Computed values

Q: What does rev-vdW-DF2 give for H2 adsorbed on Rh(211) precovered with 2.2 hfac per nm² (1.78 nm² cell, hfac: hexafluoroacetylacetonate) (remark: it may split as it lands; the search may have missed a lower arrangement of the layer)?
A: The net Bader charge on the adsorbate is 0.05 e, the work function change on adsorption is -0.12 eV and the highest harmonic wavenumber of the adsorbate is 2420 cm-1.

Q: What does r2SCAN+rVV10 give for Si2H6 adsorbed on Si(111), with one Cl on each top Si atom (coverage 0.87 per nm², intact) (remark: at best metastable, as a reacted form is lower in r2SCAN+rVV10; some Bader basins are ill defined)?
A: The net Bader charge on the adsorbate is 0.01 e.

Q: What does rev-vdW-DF2 give for SiH3N(CH3)2 adsorbed on Si-terminated C54-TiSi2(111) precovered with 17.6 Ti per nm² (1.36 nm² cell) (remark: the program warned about an electronic state; an adsorbed state may be short-lived; it may split as it lands)?
A: The net Bader charge on the adsorbate is -1.42 e, the work function change on adsorption is -0.13 eV and the highest harmonic wavenumber of the adsorbate is 2974 cm-1.

Task: estimate the rev-vdW-DF2 result for CH3NC(CH3)N adsorbed on Al-terminated NiAl(100).
Answer: net Bader charge on the adsorbate -1.71 e, work function change on adsorption (one adsorbate per 1.0 nm²) -0.70 eV and highest harmonic wavenumber of the adsorbate 3048 cm-1

Task: estimate the rev-vdW-DF2 result for SiH<sub>3</sub> adsorbed on O-precovered (5.9 nm⁻²) Si-terminated Mo<sub>3</sub>Si(110) (slab cell with a surface area of 1.35 nm²).
Answer: net Bader charge on the adsorbate -0.27 e, work function change on adsorption -0.20 eV and highest harmonic wavenumber of the adsorbate 2203 cm-1

Task: estimate the r2SCAN+rVV10 result for W(CO)<sub>6</sub>/Pd(111), clean surface (molecular adsorbate, areal density 0.95 nm⁻²) (remark: at best metastable, as a reacted form is lower in r2SCAN+rVV10).
Answer: net Bader charge on the adsorbate -0.28 e and work function change on adsorption 0.13 eV

Task: estimate the rev-vdW-DF2 result for CH<sub>2</sub>OH on the (110) surface of molybdenum precovered with 10.7 oxygen atoms per nm² (slab cell with a surface area of 1.12 nm²) (remark: the layer has a lower arrangement that the search missed).
Answer: net Bader charge on the adsorbate -0.35 e, work function change on adsorption -0.54 eV and highest harmonic wavenumber of the adsorbate 3499 cm-1

Task: estimate the rev-vdW-DF2 result for SiH<sub>2</sub>Cl<sub>2</sub> on Me-amd-precovered Ni/Si-terminated NiSi(111) (1.9 Me-amd/nm²) (1.54 nm² cell, Me-amd: N,N'-dimethylacetamidinate) (remark: an adsorbed state may be short-lived; the search may have missed a lower arrangement of the layer).
Answer: net Bader charge on the adsorbate -0.07 e, work function change on adsorption 0.05 eV and highest harmonic wavenumber of the adsorbate 2236 cm-1

Q: What does r2SCAN+rVV10 give for adsorbed SiF<sub>4</sub> on an unsupported WS<sub>2</sub> monolayer (molecular adsorbate, areal density 0.72 nm⁻²)?
A: The net Bader charge on the adsorbate is -0.03 e and the vacuum level shift on adsorption is 0.02 eV.

Q: What does rev-vdW-DF2 give for CHOH adsorbed on the Ru(10-15) surface with 1.8 preadsorbed EtCp ligands per nm² (slab cell with a surface area of 1.69 nm²)?
A: The net Bader charge on the adsorbate is -0.34 e, the work function change on adsorption is 0.12 eV and the highest harmonic wavenumber of the adsorbate is 3280 cm-1.

Task: estimate the rev-vdW-DF2 result for Zr(CH<sub>3</sub>O)(CH<sub>3</sub>)/ZrSi<sub>2</sub>(021) (c < a < b setting, Si-terminated).
Answer: net Bader charge on the adsorbate 0.61 e, work function change on adsorption (one adsorbate per 0.92 nm²) -0.76 eV and highest harmonic wavenumber of the adsorbate 2980 cm-1

Task: estimate the rev-vdW-DF2 result for atomic hydrogen adsorbed on the Si-terminated (10-12) surface of NbSi<sub>2</sub> with 3.9 preadsorbed N(CH<sub>3</sub>)<sub>2</sub> per nm² (slab cell with a surface area of 1.53 nm²).
Answer: net Bader charge on the adsorbate -0.58 e, work function change on adsorption -0.04 eV and highest harmonic wavenumber of the adsorbate 1339 cm-1

Q: What does rev-vdW-DF2 give for cyclo[CH<sub>2</sub>CH<sub>2</sub>CH<sub>2</sub>CHCHCH]* on Ir(100)?
A: The net Bader charge on the adsorbate is -0.07 e, the work function change on adsorption (one adsorbate per 1.19 nm²) is -0.93 eV and the highest harmonic wavenumber of the adsorbate is 2968 cm-1.

Q: What does rev-vdW-DF2 give for monatomic hydrogen adsorbed on the (110) facet of RhAl terminated by both Al and Rh after uptake of 3.0 chlorine adatoms per square nanometer (slab cell with a surface area of 1.01 nm²)?
A: The net Bader charge on the adsorbate is -0.36 e, the work function change on adsorption is 0.03 eV and the highest harmonic wavenumber of the adsorbate is 1089 cm-1.

Task: estimate the rev-vdW-DF2 result for SiH<sub>3</sub>SiHSiH<sub>3</sub> adsorbed on an IrSi(011) slab (axes b < a < c), Si-terminated and precovered with 8.9 Cl per nm² (slab cell with a surface area of 1.57 nm²) (remark: the layer rearranges into a higher form than its reference, and a lower one may exist).
Answer: net Bader charge on the adsorbate 0.43 e, work function change on adsorption -0.44 eV and highest harmonic wavenumber of the adsorbate 2190 cm-1

Q: What does rev-vdW-DF2 give for adsorbed RuCl2(CO)3 on the aluminum-terminated (100) surface of RuAl already bearing 5.6 CH3 per square nanometer (supercell area of 1.07 nm²) (remark: the layer rearranges into a higher form than its reference, and a lower one may exist)?
A: The net Bader charge on the adsorbate is -1.79 e, the work function change on adsorption is 0.24 eV and the highest harmonic wavenumber of the adsorbate is 2051 cm-1.

Task: estimate the r2SCAN+rVV10 result for Ga(CH3)3 adsorbed on the clean IrO<sub>2</sub>(110) surface (molecular adsorbate, areal density 0.83 nm⁻²) (remark: distant slab atoms move, so it may depend on the cell's size; the thin slab distorts; at best metastable, as a reacted form is lower in r2SCAN+rVV10).
Answer: net Bader charge on the adsorbate 0.39 e and work function change on adsorption -1.27 eV

Q: What does rev-vdW-DF2 give for HCl/SiCl-covered δ-Ni<sub>2</sub>Si(100) (b < a < c, Ni-terminated, 9.6 SiCl/nm²) (slab cell with a surface area of 1.05 nm²)?
A: The net Bader charge on the adsorbate is -0.01 e, the work function change on adsorption is 0.24 eV and the highest harmonic wavenumber of the adsorbate is 2767 cm-1.

Q: What does rev-vdW-DF2 give for SiH3Cl adsorbed on Si-terminated PtSi(011) (axes b < a < c) precovered with 3.8 CH3 per nm² (slab cell with a surface area of 1.58 nm²)?
A: The net Bader charge on the adsorbate is -0.04 e, the work function change on adsorption is 0.02 eV and the highest harmonic wavenumber of the adsorbate is 2178 cm-1.

Q: What does rev-vdW-DF2 give for C<sub>2</sub>H<sub>2</sub> adsorbed on O-precovered (7.8 nm⁻²) Si-terminated NiSi<sub>2</sub>(111) (slab cell with a surface area of 1.15 nm²) (remark: the surface itself rearranges; the layer rearranges into a lower form than its reference; an adsorbed state may be short-lived; the layer has a lower arrangement that the search missed; the search may have missed a lower arrangement of the layer; may include a further rebuilding of the surface)?
A: The net Bader charge on the adsorbate is -1.31 e, the work function change on adsorption is -0.27 eV and the highest harmonic wavenumber of the adsorbate is 3008 cm-1.

Q: What does r2SCAN+rVV10 give for octafluorocyclobutane adsorbed on fluorinated bixbyite Y2O3(111), with 3.1 bridging F per nm² (molecular adsorbate, areal density 0.52 nm⁻²)?
A: The net Bader charge on the adsorbate is -0.05 e and the vacuum level shift on adsorption is -0.11 eV.

Task: estimate the rev-vdW-DF2 result for Si<sub>2</sub>H<sub>6</sub> adsorbed on Si-terminated tetragonal MoSi<sub>2</sub>(112) precovered with 4.0 PF<sub>3</sub> per nm² (slab cell with a surface area of 1.24 nm²) (remark: the surface itself rearranges; the layer rearranges into a lower form than its reference; an adsorbed state may be short-lived; the layer has a lower arrangement that the search missed; the search may have missed a lower arrangement of the layer).
Answer: net Bader charge on the adsorbate 0.10 e, work function change on adsorption -0.41 eV and highest harmonic wavenumber of the adsorbate 2200 cm-1

Q: What does rev-vdW-DF2 give for CH<sub>3</sub> adsorbed on Si-terminated tetragonal WSi<sub>2</sub>(112) precovered with 4.8 CH per nm² (slab cell with a surface area of 1.24 nm²) (remark: the surface itself rearranges)?
A: The net Bader charge on the adsorbate is -0.65 e, the work function change on adsorption is -0.10 eV and the highest harmonic wavenumber of the adsorbate is 3020 cm-1.

Task: estimate the rev-vdW-DF2 result for HI adsorbed on Al-terminated θ-CuAl2(001) precovered with 19.2 H per nm² (1.46 nm² cell) (remark: the surface itself rearranges).
Answer: net Bader charge on the adsorbate 0.01 e, work function change on adsorption -0.12 eV and highest harmonic wavenumber of the adsorbate 2169 cm-1